formula & symmetry & system & method & result & expt. \\
\hline
CuZnIn2 & P63/mmc & - & r²SCAN & density 7.529 g/cc; ⟨dNN⟩ 2.697 Å; a-axis lattice constant 4.282 Å; c-axis length 9.963 Å; mean bond length between the Cu site and its 11 nearest neighbours 2.891 Å & - \\
SrCaMg4Zn2Sn2 & Amm2 & - & r²SCAN & density 3.925 g/cc; ⟨dNN⟩ 2.860 Å; a-axis lattice constant 6.396 Å; unit-cell parameter b 6.385 Å; c-axis length 12.29 Å; mean bond length between the Zn site and its 5 nearest neighbours 2.775 Å & - \\
Hf2NbNi6Ga3 & Immm & - & PBEsol & density 10.51 g/cc; ⟨dNN⟩ 2.549 Å; a-axis lattice constant 4.232 Å; unit-cell parameter b 5.959 Å; c-axis length 12.68 Å; average distance between Nb and its 8 nearest neighbours 2.525 Å & - \\
A15 elemental iron & - & +2.4% biaxial strain in the (001) plane & r²SCAN & density 7.452 g/cc; ⟨dNN⟩ 2.374 Å; smallest first-neighbour distance of iron 2.265 Å; d_max from Fe to its first coordination shell 2.855 Å; strain perpendicular to the (001) plane -1.044 % & unstrained Fe (bcc, Im-3m): density = 7.874 g/cm³ (293 K) \\